First-principles data

linear response in PBEsol run on ZrAl2Si in No. 139 finished: electron-phonon coupling parameter λ_el-ph = 0.57
linear response in PBEsol run on Li2HgPb in No. 225 finished: electron-phonon coupling parameter λ_el-ph = 0.81